Compound  Case  Functional  Remark  Result
AlH(CH3)2Cl* → Al(CH3)2Cl* + H*, Al/Cu-terminated θ-CuAl2(101)  -  harmonic transition-state theory on RPBE//rev-vdW-DF2  a bond is so stretched that an adsorbate may be little more than its pieces; no saddle was found on the path  log10 of the forward rate constant in s⁻¹ (200 °C) 9.7; log10 of the forward rate constant in s⁻¹ (300 °C) 10.4; log10 of the forward rate constant in s⁻¹ (400 °C) 10.9
antiferrodistortive O3SrTi  Au_Ti center, charge -2, spin 1/2, about C1 symmetry, nucleus: Ti with 6 O at 1.84 to 2.09 Å, 3.92 Å from the atom with the most spin  HSE06  hardly checked against measurements for such a metal; this charge is never the stable one; some of the distortion may be the host's own  principal ⁴⁷Ti hyperfine value (smallest in size) -5.40 MHz; principal ⁴⁷Ti hyperfine value (middle in size) -5.49 MHz; principal ⁴⁷Ti hyperfine value (largest in size) -9.68 MHz; core-polarization part of the isotropic ⁴⁷Ti hyperfine coupling 1.36 MHz
gas-phase addition Mo((CH3)3CN)2Cl2 + N2H4 → Mo((CH3)3CNH)((CH3)3CN)(NH2NH)Cl2  -  ωB97X-D3(BJ)  -  reaction entropy at 298 K and 1 bar -195.5 J/(mol K); zero-point contribution to the reaction enthalpy 11.4 kJ/mol
lone Co adatom on 3% biaxially compressed Cu(110)  -  transition-state theory on RPBE with r²SCAN+rVV10's prefactor  not checked against measurements; the prefactor is assumed, and may be tenfold off  rate per path of exchange with a surface atom (25 °C) 3.3e+09 s⁻¹; rate per path of exchange with a surface atom (100 °C) 1.4e+10 s⁻¹; rate per path of exchange with a surface atom (250 °C) 7.6e+10 s⁻¹; rate per path of exchange with a surface atom (400 °C) 1.9e+11 s⁻¹
amorphous InGaZnO4 capped with amorphous Al2O3  O atom (bonded to 3 Al at 1.73 to 1.94 Å; 2.5 Å from the defect's centre; 5.1 Å into the amorphous Al2O3 from the interface) at an O vacancy (charge +2; 5.1 Å into the amorphous Al2O3 from the interface) in a stack  HSE06 ΔSCF  atoms' shifts narrowly missed their lab check; one small model of the interface; includes a wider rearrangement of the stack  core-level O 1s binding-energy shift (relative to the mean line inside the amorphous Al2O3 without the defect) 0.36 eV
gaseous MnCp(CO)(NCMe)  name: (acetonitrile)(carbonyl)(cyclopentadienyl)manganese  ωB97M-V//ωB97X-D3(BJ)  a ground state's spin is unsure  Mn 3d share of the orbital emptied by vertical ionization 71 %; C 2p share of the orbital emptied by vertical ionization 17 %; O 2p share of the orbital emptied by vertical ionization 10 %; root-mean-square radius of the orbital emptied by vertical ionization 1.4 Å
O_i point defect near the interface of a-HfO2 on a-SiO2  3.4 Å inside a-HfO2 from interface 2, coordinated by 2 O (q = +2) or 4 Hf (q = -2)  HSE06  one site in one model; the glass itself may hold the carrier; not converged with the cell's size; its depth differs with its charge; this method missed its lab check; includes rebonding  mass-weighted displacement ΔQ between the charge states (+2/0) 23.1 amu^½ Å
HfO2 (Pca2₁) doped with Ti at 6.25% of the cation sublattice  epitaxially strained to the (001) plane of the polar phase at 0% biaxial strain, in its own lowest-energy orientation, single Hf30Ti2O64 SQS  r²SCAN+rVV10  not checked against measurements  shortest edge of the pseudocubic cell 4.999 Å; middle edge of the pseudocubic cell 5.030 Å; longest edge of the pseudocubic cell 5.222 Å
third transition state in the aqueous cleavage of the Si-O bond of Si(OH)3-OSi(CH3)3 (a cluster model of a silylated oxide or low-k film) by HF with H3O⁺  3 further explicit waters, etchant at 1 mol/L, its parts already together, associative path; at this point: H transfer  ωB97M-V/SMD//B3LYP-D4  -  Si-O Wiberg bond order (bond to the leaving group) 0.40; intrinsic atomic orbital charge on the central Si 1.94 e; intrinsic atomic orbital charge on the leaving O -0.81 e
the gas-phase reaction MoOCl4 + SiH3OSiOSiH3 → MoO(SiCl(OSiH3)2)Cl3  second reactant: a molecular model of a twofold Si, which is a silylene; surface modeled: silica  ωB97X-D3(BJ)  -  Hirshfeld charge on the Mo in the product 0.70 e; Hirshfeld charge on the Si at the reaction site in the product 0.37 e
non-crystalline In–Ga–Zn oxide with [In]:[Ga]:[Zn] = 2:1:2  Zn atom (bonded to 5 O at 1.95 to 2.32 Å), sample 7, generated by quenching, no defect introduced  r²SCAN with semicore states  such values missed their lab check; a learned potential made the glass  quadrupole coupling C_Q of ⁶⁷Zn -10.6 MHz
RuCp2 adsorbed on bare Ni(100)  undissociated, 1.04 molecules/nm²  r²SCAN+rVV10  partly dissociated, with a bond stretched by over 18%  deformation energy of the surface 0.18 eV; deformation energy of the adsorbate 5.95 eV; interaction energy of the deformed adsorbate and surface -8.78 eV; nonlocal dispersion term of the adsorption energy -1.03 eV
Ni atom dissolved interstitially in amorphous Si4O5N2  charge state 0, averaged over the lowest-energy site in each cell  r2SCAN  not checked against measurements; a learned potential made the glass  solution energy (against bulk Ni) 1.31 eV; solution energy (against a free Ni atom) -3.28 eV
a single Au adatom on Al(110)  -  RPBE  the same calculation in r2SCAN+rVV10 missed its lab check on barriers  hopping diffusion barrier in the easiest direction 0.559 eV; hopping diffusion barrier in the second easiest direction 0.761 eV; barrier for exchange with a surface atom 0.464 eV
the gas-phase ligand exchange GaF3 + SiCl4 → GaClF2 + SiCl3F  -  ωB97M-V//ωB97X-D3(BJ)  not checked against measurements  activation enthalpy at 298 K (from separated reactants, singlet path) -13.4 kJ/mol
WO2F2(ads) → WO2F(ads) + F(ads) on WSi2(112) (tetragonal, Si termination, O precoverage 4.8 nm⁻²)  surface cell area 1.24 nm²  RPBE//rev-vdW-DF2  the barrier may be too high, as the path starts above the reactants' lowest state; the saddle has no imaginary mode on a rigid slab; the surface itself rearranges  energy of the transition state less that on the clean surface, both relative to the gas 0.04 eV